Calculated properties

- BiGdO$_{4}$ (P2$_{1}$/c, no. 14): PBEsol (remark: doubtful) harmonic mean of the directional hole effective masses 3.211 m_e
- ordered Al$_{0.25}$In$_{0.5}$Ga$_{0.25}$P$_{0.75}$Sb$_{0.25}$ (Pm, no. 6): vdW-DF3-opt1 harmonic mean of the directional hole effective masses 0.118 m_e, energy of mixing ΔE$_{mix}$ (reference states: In$_{3}$GaP$_{3}$Sb and Al$_{3}$GaP$_{3}$Sb, both in space group Amm2) 5.555 meV per atom
- Ba2SrCaTi4O12 (I4mm): PBEsol (remark: doubtful) harmonic mean of the directional hole effective masses 1.386 m_e
- TiP$_{2}$O$_{6}$F$_{2}$ (P$\bar{3}$m1, no. 164), 2D form, 2 layers: r²SCAN+D3(BJ) harmonic mean of the directional hole effective masses 1.300 m_e
- LuYb$_{3}$O$_{4}$Cl$_{4}$ (Pm, no. 6): r²SCAN+D3(BJ) harmonic mean of the directional hole effective masses 2.042 m_e, energy of mixing ΔE$_{mix}$ (reference states: YbOCl and LuOCl, both in space group R$\bar{3}$m) -0.125 meV per atom
- BiPbAsO$_{5}$ (P$\bar{1}$, no. 2): HSE06 harmonic mean of the directional hole effective masses 1.211 m_e
- ordered Bi$_{2}$S$_{2.5}$Se$_{0.5}$ (C2/m, no. 12): PBEsol (remark: doubtful) harmonic mean of the directional hole effective masses 0.792 m_e
- ordered MgSe$_{0.25}$Te$_{0.75}$ (Amm2, no. 38): HSE06 harmonic mean of the directional hole effective masses 0.477 m_e